{"compound": "InB3AsBi3", "space_group": "Amm2", "method": "HISS", "computed minimum vertical band gap [eV]": 0.228}
{"compound": "indium sulfide (In2S)", "space_group": "Cmcm", "method": "r²SCAN+SOC", "volume per atom [Å3/atom]": 24.6}
{"compound": "Au3Tl2InO6", "space_group": "C2/m", "method": "DFT-LDA", "remark": "doubtful: it includes the strain energy of another functional's geometry", "E_f [eV/atom]": -0.84}
{"compound": "tantalum carbide (Ta6C5)", "space_group": "C2/m", "method": "DFT-LDA", "remark": "doubtful: it includes the strain energy of another functional's geometry", "E_f [eV/atom]": -0.72}
{"compound": "TiMo2S5Se", "space_group": "Cm", "method": "r²SCAN", "remark": "doubtful: it includes the strain energy of another functional's geometry", "E_f [eV/atom]": -1.00}
{"compound": "AlAsS4", "space_group": "I-4", "method": "r²SCAN", "density ρ [g cm⁻³]": 2.627, "average nearest-neighbour interatomic distance [Å]": 2.197, "lattice constant a [Å]": 5.706, "lattice parameter c [Å]": 8.935, "avg. NN distance at the Al site (4 neighbors) [Å]": 2.266}
{"compound": "Ti3S3Se2Te", "space_group": "P3m1", "method": "rVV10", "E_f [eV/atom]": -1.19}
{"compound": "cesium rubidium indium oxide (CsRbIn2O2)", "space_group": "Cm", "method": "r²SCAN", "volume per atom [Å3/atom]": 26.7}
{"compound": "Dy2Ni2Te", "space_group": "P-6m2", "method": "PET-OMat-S (machine-learned potential)", "elastic tensor component C44 [GPa]": 34.14, "VRH Poisson's ratio": 0.357, "aggregate compressional wave velocity VP [km/s]": 3.621, "transverse acoustic velocity vT in polycrystalline form [km/s]": 1.708, "Debye temperature derived from elastic moduli [K]": 203.3}
{"compound": "ZrSrP2O8", "space_group": "P-3m1", "method": "r²SCAN", "hole effective mass mh* harmonically averaged over directions [mₑ]": 2.250}
{"compound": "Sc2Y2Se3S", "space_group": "Pm", "system": "(001)-plane biaxial strain: -2%", "method": "r²SCAN", "computed energy gap [eV]": 0.00}
{"compound": "CaSrGe2TeS3", "space_group": "Pm", "method": "rev-vdW-DF2", "hole effective mass mh* harmonically averaged over directions [mₑ]": 1.130}